Simulation summary

r²SCAN predicts that S_O-S_O in wurtzite ZnO has a (2+/0) level relative to the valence band maximum of -0.35 eV. r2SCAN+U on a learned potential's paths predicts that Ba_i migration in Ti6Ba2O13 [#12] (ion charge: 2, path: the easiest) has a diffusion barrier of 2.69 eV. HSE predicts that Fe on Mg's site in MgZnSe2 [P-4m2] has an emission linewidth at 300 K for electron capture by the +1 charge state of 0.32 eV. PBE0 gives Si_Zr-Sc_Zr in monoclinic ZrO2 [#14] a (0/-) level relative to the valence band maximum of 1.27 eV. r2SCAN+rVV10 with HSE06 band edges predicts that the Nb_Hf defect in HfS2 [#194] has a (+/0) level relative to the valence band maximum of 1.04 eV, a (+/0) level's depth below the conduction band minimum of 0.84 eV, a (0/-) level relative to the valence band maximum of 1.55 eV and a (0/-) level's depth below the conduction band minimum of 0.33 eV. r2SCAN with HSE06 band edges predicts that the Ti_Nb defect in sulvanite NbCu3S4 [#215] (growth conditions most conducive to defect formation) has an energy of defect formation with the Fermi level at the gap centre of -0.30 eV. r²SCAN gives a (011) slab of Ti2Sr2O5 [#74] (terminated by half a layer of Ti, with O, Sr, TiO2, O, Sr and TiO2 beneath) an averaged surface energy E_surf of 1.17 J m-2 and an average isotropic surface stress (positive = tensile) of 0.5 N/m. r2SCAN with HSE06 band edges gives the Zn_Ge defect in wurtzite-stannite ZnCu2GeS4 [#31] a number of unpaired electrons in the 0 charge state of 0.00, a number of unpaired electrons in the -1 charge state of 1 and a number of unpaired electrons in the -2 charge state of 0.00. r²SCAN gives a (100) slab of YOF [#62] (F-terminated, with Y beneath) a specific surface energy of 0.66 J m-2. r²SCAN predicts that a (100) slab of A15 PtTi3 (Ti-terminated, with Ti2Pt beneath) has an E_vac − E_F of 3.40 eV. r²SCAN predicts that a (001) slab of BaLiCsP2O7 [#14] (Cs-terminated, with O beneath) has an out-of-plane displacement of outer cesium atoms (positive away from the slab centre) of -0.29 Å. HSE gives Ni_i migration in HfO2 (polar orthorhombic, doubly positive, unpaired electrons: 2) (remark: this method missed its lab check) a diffusion barrier along [0 0 1] of 2.41 eV.